The (120) surface of Cu2MgSiS4 [Pmn21] was studied in r²SCAN+rVV10, where its specific surface energy equals 0.50 J/m2. tetragonal Ag2ZnSnS4(213) [I-4, no. 82] was studied in r²SCAN+rVV10 (remark: may be polar), where its specific surface energy equals 0.67 J/m2. Within r²SCAN+rVV10, monoclinic SrTeO4(011) [P2_1/c, no. 14] is found to have a specific surface energy of 0.81 J/m2. triclinic Y16Al15RuO48(11-1) [P-1, no. 2] was studied in r²SCAN, where its specific surface energy equals 1.67 J/m2. Within r²SCAN, orthorhombic MgPd2(001) [Pnma, no. 62] is found to have a specific surface energy of 1.51 J/m2. The (21-31) surface of La6MoO12 [R-3] was studied in r²SCAN, where its specific surface energy equals 0.65 J/m2. monoclinic Na6Ni3MnSb2O12(010) [P2, no. 3] was studied in r²SCAN+U, where its specific surface energy equals 1.01 J/m2. The (01-12) surface of ZnTiN2 [P3m1] was studied in r²SCAN, where its specific surface energy equals 1.40 J/m2. cubic Sb4SiSe8(110) [F-43m, no. 216] was studied in r²SCAN+rVV10, where its specific surface energy equals 0.28 J/m2. The (01-18) surface of GaAlSb2 [R3m] was studied in r²SCAN+rVV10, where its specific surface energy equals 0.73 J/m2. tetragonal SrTiO3(112) was studied in r²SCAN, where its specific surface energy equals 1.29 J/m2. pyrochlore Gd2Ti2O7(331) was studied in r²SCAN, where its specific surface energy equals 1.17 J/m2. The (210) surface of Ba2CuScO4 [P4/mmm] was studied in r²SCAN+U+rVV10, where its specific surface energy equals 1.17 J/m2. Within r²SCAN, tetragonal Nd5Ni2Bi(001) [I4/mcm, no. 140] is found to have a specific surface energy of 0.70 J/m2. Within r²SCAN, cubic CaGdPt4(100) [F-43m, no. 216] is found to have a specific surface energy of 1.39 J/m2. Within r²SCAN, the (001) surface of Ho5ZnIn4 [P4/mmm] is found to have a specific surface energy of 1.28 J/m2.